| Compound | Symmetry | Functional | Formation energy [eV per atom] |
|---|---|---|---|
| Cs2Co3ZrF12 | R-3m | PBE+U | -3.03 |